DFT results

Q: What does r2SCAN+rVV10 give for Cs3Pt2 (R-3c)?
A: The computed band gap is 0.00 eV.